DFT results

1. PdPt2F9 [P321]: r2SCAN meta-GGA (remark: doubtful: it includes the strain energy of another functional's geometry) energy relative to the composition-weighted average of PdF3 and PtF3 in their P321 forms -72.75 meV/atom